[LAK on r2SCAN geometries] low-density a-InGaZnO4 (ρ = 4.75 g/cm³), O atom (bonded to 2 Ga and 1 Zn; 3.02 Å from the defect) at an O vacancy (charge 0; the missing O was bonded to 2 In and 1 Ga; nearest metals Ga at 1.6 Å, In at 1.8 Å, In at 2.4 Å, Ga at 3.4 Å and In at 3.6 Å) (remark: such values missed their lab check; a learned potential made the glass): quadrupole coupling C_Q of ¹⁷O = 4.72 MHz